- LaAg8Te6 [R-3, rhombohedral], indium dopant on a silver site (InAg) (7-fold site), substitution level 1/16: PBEsol substitution energy -0.36 eV
- In7GaAs8 [P2, monoclinic], tin dopant on an arsenic site (SnAs) (site 4 of 4), substitution level 1/16: r2SCAN (remark: doubtful) substitution energy 1.55 eV
- In4Bi [C2/m, monoclinic], (010) face, d_slab = 9.4 Å: PBEsol E_vac − EF 3.97 eV
- Ga3Al4P2As5 [R3m, rhombohedral], neutral antisite aluminum on the gallium sublattice (AlGa) (site 1 of 3), 56-atom cell, μi = μi(pure element): PBEsol formation energy -0.26 eV